Task: estimate the GGA-PBEsol result for rhombohedral PbBaH6 (R-3m, No. 166) (remark: without LO-TO splitting).
Answer: highest optical phonon frequency at Γ 1373 1/cm